Computed values

yttrium tungsten fluoride (YWF6) [Fm-3m, No. 225] | GGA-PBEsol | formation enthalpy: -2.82 eV/atom
Ni4In3Sn3 [P3m1] | GGA-PBEsol | formation enthalpy: -0.18 eV/atom
I1 Mg1 O6 Tl1 [P312, No. 149] | RPA@r²SCAN | formation enthalpy: -1.09 eV/atom
WTa2Se6 [P-6m2] | r²SCAN+rVV10 | formation enthalpy: -0.80 eV/atom